PbCd3S4 (space group Cm) was studied in WC, where its calculated E_gap equals 1.08 eV. Ti2Ba3S7 (space group #139) was studied in optPBE-vdW, where its electronic DOS in a window of about ±0.4 eV centered on the Fermi energy equals 0.259 states/eV per atom.